WV₂C [#63], +2% uniaxial strain along [100]
functional: PBEsol
density of electronic states g(E) within roughly 0.2 eV on either side of the Fermi level: 0.482 states/eV per atom
elastic strain energy: 4.771 meV/atom
uniaxial stress (tension positive): 6.999 GPa

indium(III) arsenide [#63]
functional: OFR2
remark: doubtful: it includes the strain energy of another functional's geometry
heat of formation: -0.11 eV per atom
measured: InAs (F-43m): formation enthalpy = -13.5 kcal/mol (298 K)

YNiLi [#51]
functional: PBEsol
density of electronic states g(E) within roughly 0.2 eV on either side of the Fermi level: 0.764 states/eV per atom

LiZnIn2 [R-3m]
functional: PBEsol
lowest zone-center optical phonon frequency (negative if imaginary): 39.01 1/cm